1. near-interfacial V_O in an amorphous La₂O₃/SiO₂ bilayer, both layers amorphous, interface 2, depth 1.5 Å into a-SiO₂, CN(La) = 1, CN(Si) = 2: r²SCAN (remark: one site in one model; includes a wider rearrangement of the stack; not converged with the cell's size; the same calculation in HSE06 missed its lab check) (+2/+1) charge transition level above the VBM of amorphous La₂O₃ 1.58 eV, (+1/0) charge transition level above the VBM of amorphous La₂O₃ 2.00 eV